{"compound": "atomic C adsorbed on Si-terminated NiSi2(111)", "method": "rev-vdW-DF2", "shortest bond from adsorbate C to surface Si [Å]": 1.96, "shortest bond from adsorbate C to surface Ni [Å]": 2.03}
{"compound": "SiCl2OC(CH3)(CHC(CH3)(O)) adsorbed on Ni/Si-terminated NiSi(010) (axes b < a < c)", "method": "rev-vdW-DF2", "shortest bond from adsorbate C to surface Si [Å]": 2.03, "shortest bond from adsorbate O to surface Si [Å]": 1.68, "shortest bond from adsorbate C to surface Ni [Å]": 2.27, "shortest bond from adsorbate Si to surface Si [Å]": 2.32, "longest C-C bond length within the adsorbate [Å]": 1.53, "longest C-O bond length within the adsorbate [Å]": 1.44}
{"compound": "C2H4 on the bare (001) surface of TiSi2 in the C54 structure", "system": "undissociated, 0.64 molecules/nm²", "method": "rev-vdW-DF2", "remark": "the thin slab distorts; the surface is metastable, as it has a lower form", "shortest bond from adsorbate C to surface Si [Å]": 1.97}
{"compound": "C2H4 adsorbate on a Mo/Si-terminated (110) slab of tetragonal MoSi2", "method": "rev-vdW-DF2", "shortest bond from adsorbate C to surface Si [Å]": 1.95, "shortest bond from adsorbate C to surface Mo [Å]": 2.62, "shortest bond from adsorbate H to surface Mo [Å]": 2.10, "longest C-H bond length within the adsorbate [Å]": 1.15, "C-C bond length within the adsorbate [Å]": 1.51}
{"compound": "cyclo-[CH(SiH3)CHCHCHCH] on Si-terminated CoSi2(111)", "method": "rev-vdW-DF2", "shortest bond from adsorbate C to surface Si [Å]": 2.03, "Si-H bond length within the adsorbate [Å]": 1.49, "Si-C bond length within the adsorbate [Å]": 1.90, "longest C-C bond length within the adsorbate [Å]": 1.54}
{"compound": "CCN adsorbed on Si-terminated MnP-type RhSi(011) (axes b < a < c)", "method": "rev-vdW-DF2", "shortest bond from adsorbate C to surface Si [Å]": 1.85, "shortest bond from adsorbate C to surface Rh [Å]": 2.18, "shortest bond from adsorbate N to surface Si [Å]": 1.87, "C-C bond length within the adsorbate [Å]": 1.34, "C-N bond length within the adsorbate [Å]": 1.23}
{"compound": "CH2CHCCH(ads) on PtSi(011) (b < a < c setting) with outermost Si layer", "method": "rev-vdW-DF2", "shortest bond from adsorbate C to surface Si [Å]": 1.88, "longest C-H bond length within the adsorbate [Å]": 1.10, "longest C-C bond length within the adsorbate [Å]": 1.50}
{"compound": "CH2CCH2 on Si-terminated tetragonal WSi2(112)", "method": "rev-vdW-DF2", "shortest bond from adsorbate C to surface Si [Å]": 1.83, "C-H bond length within the adsorbate [Å]": 1.10, "C-C bond length within the adsorbate [Å]": 1.50}